First-principles data

Crystal  Symmetry  Method  Result  experiment
SrMg6Zn3  P21/m, #11  r2SCAN+rVV10  density 3.24 g/cm³; energy above competing phases 30 meV/atom; cohesive energy 1.88 eV/atom; states at Fermi level 0.38 per eV per atom  -
Ta3AlB8  P6/mmm, #191  DFT (r2SCAN)  density 10.18 g/cm³; energy above competing phases 116 meV/atom; cohesive energy 6.91 eV/atom; states at Fermi level 0.27 per eV per atom  -
KTeF5  Pbcm  DFT (r2SCAN)  density 3.58 g/cm³; energy above competing phases -42 meV/atom; cohesive energy 3.64 eV/atom  density = 3.57 g/cm³ (single crystal, X-ray density)
MnHf15O32  P1, #1  DFT (r2SCAN)  density 10.12 g/cm³; energy above competing phases 43 meV/atom; cohesive energy 7.60 eV/atom  -
ZrSnO4  P2/c, #13  r2SCAN+rVV10  density 6.25 g/cm³; energy above competing phases 43 meV/atom; cohesive energy 6.28 eV/atom  -
MgZn2Te3  Imm2, #44  r2SCAN+rVV10  density 4.99 g/cm³; energy above competing phases 15 meV/atom; cohesive energy 2.80 eV/atom  -
Ti3O4  I4/mmm  DFT (r2SCAN)  density 4.97 g/cm³; energy above competing phases 40 meV/atom; cohesive energy 6.64 eV/atom; states at Fermi level 0.30 per eV per atom  -
Ru3Ir7  C2/m, #12  DFT (r2SCAN)  density 19.58 g/cm³; energy above competing phases 5 meV/atom; cohesive energy 6.91 eV/atom; states at Fermi level 0.83 per eV per atom  -
Ni6AlSi  Fm-3m, #225  DFT (r2SCAN)  density 7.93 g/cm³; energy above competing phases 10 meV/atom; cohesive energy 4.94 eV/atom; states at Fermi level 0.67 per eV per atom  -
AgCdInS3  Cc  DFT (r2SCAN)  density 4.79 g/cm³; energy above competing phases 12 meV/atom; cohesive energy 3.16 eV/atom  -
Co3Al3Si  R-3m, #166  DFT (r2SCAN)  density 5.47 g/cm³; energy above competing phases 93 meV/atom; cohesive energy 4.64 eV/atom; states at Fermi level 0.36 per eV per atom  -
Mg6PdIn3  P4/mmm, #123  DFT (r2SCAN)  density 4.68 g/cm³; energy above competing phases 38 meV/atom; cohesive energy 2.38 eV/atom; states at Fermi level 0.32 per eV per atom  -